Crystal, Space group, Case, Functional, Result, measured
Ga2InNAs2, P3m1, -, r2SCAN, lowest zone-centre optic mode frequency (negative when imaginary) 45.21 cm⁻¹, -
TaSbS5, P2/m, -, MACE-MPA-0 (machine-learned potential), lowest zone-centre optic mode frequency (negative when imaginary) -160.6 cm⁻¹, -
MoTaVC3, P3m1, -, SevenNet-l3i5 (machine-learned potential), lowest zone-centre optic mode frequency (negative when imaginary) 73.44 cm⁻¹, -
elpasolite caesium lithium yttrium chloride, -, -, PBEsol, lowest zone-centre optic mode frequency (negative when imaginary) 42.66 cm⁻¹; mean high-frequency relative permittivity 3.068; n_∞ (orientational average) 1.752; Δn (n_e − n_o) 0.000, refractive index 1.81 (at 305 nm)
indium trichloride (InCl3), -, 2D sheet, PBEsol, lowest zone-centre optic mode frequency (negative when imaginary) 68.06 cm⁻¹, -
CuLuNCl, P3m1, -, PBE, lowest zone-centre optic mode frequency (negative when imaginary) -76.19 cm⁻¹, -
wurtzite aluminum monophosphide, P6_3mc, same cell size and shape as GaP, PBE, lowest zone-centre optic mode frequency (negative when imaginary) 105.5 cm⁻¹; mean high-frequency relative permittivity 8.181, unstrained AlP (F-43m): electronic permittivity 7.56
Hg3Cu6As4S12, R3, under uniaxial strain of +1.5% in the [0001] direction, PBEsol, lowest zone-centre optic mode frequency (negative when imaginary) 37.07 cm⁻¹, -
In2AlSb3, I-4m2, -0.5% biaxial strain in the (001) plane, PBEsol, lowest zone-centre optic mode frequency (negative when imaginary) 38.13 cm⁻¹, -
MoSSe, P-3m1, -3% (0001) biaxial strain, PBE+D3(BJ), lowest zone-centre optic mode frequency (negative when imaginary) 34.88 cm⁻¹, -
MoWS2Se2, P3m1, -, PBE+D3(BJ), lowest zone-centre optic mode frequency (negative when imaginary) 30.61 cm⁻¹; mean high-frequency relative permittivity 13.08; n_∞ (orientational average) 3.617, -
WS2, -, "sheet, +4.5% uniaxial strain along a shortest lattice vector, other dimensions held", PBE, lowest zone-centre optic mode frequency (negative when imaginary) 275.7 cm⁻¹, -
ZrY2O5, Pnma, -, MACE-MPA-0 (machine-learned potential), lowest zone-centre optic mode frequency (negative when imaginary) 66.69 cm⁻¹, -
wurtzite gallium mononitride, P6_3mc, "ε_biax = +2% in the (0001) plane, all other strains zero", GFN1-xTB (tight binding), lowest zone-centre optic mode frequency (negative when imaginary) 96.68 cm⁻¹, -
M-yttrium orthoniobate, -, under uniaxial strain of +2.25% in the [001] direction, PBEsol, lowest zone-centre optic mode frequency (negative when imaginary) 124.8 cm⁻¹; mean high-frequency relative permittivity 4.897; n_∞ (orientational average) 2.213, -
wurtzite MgTe, P63mc, -, PBE, lowest zone-centre optic mode frequency (negative when imaginary) 39.44 cm⁻¹; mean high-frequency relative permittivity 5.540; n_∞ (orientational average) 2.354; Δn (n_e − n_o) 0.025, -
PdMoGe, P-62m, -, PET-OMAD-S (machine-learned potential), lowest zone-centre optic mode frequency (negative when imaginary) 116.4 cm⁻¹, -
Hg2SeTe, P-4m2, -, LDA, lowest zone-centre optic mode frequency (negative when imaginary) 16.62 cm⁻¹, -
ScH2F, P4/mmm, -, PBEsol, lowest zone-centre optic mode frequency (negative when imaginary) -351.2 cm⁻¹, -
α-yttrium, -, under uniaxial strain of -0.75% in the [11-20] direction, PET-OMat-S (machine-learned potential), lowest zone-centre optic mode frequency (negative when imaginary) 76.01 cm⁻¹, -
niobium monohydride (NbH), I4/mmm, +0.75% (001) biaxial strain, r2SCAN, lowest zone-centre optic mode frequency (negative when imaginary) -388.8 cm⁻¹, -
GeSb2S4, I-4m2, -, PBEsol, lowest zone-centre optic mode frequency (negative when imaginary) -146.8 cm⁻¹, -
GeBiSbSe4, I-4m2, -, LDA, lowest zone-centre optic mode frequency (negative when imaginary) -125.4 cm⁻¹, -
hexagonal lanthanum sesquioxide, -, under uniaxial strain of +1% in the [0001] direction, PBE, lowest zone-centre optic mode frequency (negative when imaginary) 96.21 cm⁻¹; mean high-frequency relative permittivity 4.739; n_∞ (orientational average) 2.177; Δn (n_e − n_o) -0.035, "unstrained La2O3 (P-3m1): electronic permittivity 4 (from refractive index squared), refractive index 1.89 (at 2000 nm)"